Crystal & Space group & System & Functional & Remark & Result \\
\hline
In2MgO4 & Cmcm & - & r2SCAN meta-GGA & - & V/N 11.7 Å³ per atom \\
PbRaSeO6 & P312 & - & PET-MAD-S 1.6 (machine-learned potential) & - & compression modulus 82 GPa \\
ordered GeSe0.25Te0.75 & Cmmm & - & r2SCAN meta-GGA & - & V/N 25.5 Å³ per atom \\
PbBr2 & Pnma & on the lattice of PbCl2 & DD-RSH-CAM & - & calculated smallest valence-to-conduction band gap at the same k-point 4.284 eV \\
W4InScCu2O16 & C2 & - & r²SCAN+D3(BJ) & doubtful & average ε∞ 7.681; zero-frequency electronic refractive index (directional average) 2.771 \\
Ga2SrS2Se2 & Cccm & - & optB88-vdW & - & CBM effective mass 0.43 m₀ \\
Mg3Au2Cu & Cmmm & - & PET-OMat-S (machine-learned potential) & - & V/N 17.3 Å³ per atom \\
Na2K2CsH5 & C2/m & - & DFT (PBEsol) & - & average ε∞ 3.093; zero-frequency electronic refractive index (directional average) 1.759 \\
V4C2AsP3 & Pm & - & r²SCAN+D3(BJ) & - & formation enthalpy -0.51 eV atom⁻¹ \\
AlNiCo2 & P4/mmm & at 12 GPa & BEEF-vdW & without LO-TO splitting & ω_max(Γ) 379 cm⁻¹ \\
Zn3S2Se & I-4m2 & -1% biaxial strain in the (100) plane & r2SCAN meta-GGA & - & strain energy per atom 1.848 meV per atom; average in-plane stress (σxx + σyy)/2 (tensile > 0) -1.368 GPa \\
Al2CuNiPt2Ti2 & P-4m2 & - & HSEsol & - & D(E) averaged from about 0.2 eV below to about 0.2 eV above EF 0.382 states/eV per atom; GH 29.18 GPa; aggregate Young's modulus Y (VRH) 83.44 GPa; stiffness matrix element C11 293.4 GPa; stiffness matrix element C12 114.4 GPa; stiffness matrix element C13 184.8 GPa \\